{"formula": "monoclinic HfSSe", "sg": "No. 12", "xc": "r2SCAN+D3(BJ)", "crystallographic density Dx [g/cm³]": 6.689, "average nearest-neighbor distance [Å]": 2.582, "length of lattice vector a [Å]": 13.69, "unit cell dimension b [Å]": 3.688, "c-axis length [Å]": 6.385, "∠(a, c) of the conventional cell [deg]": 116.9}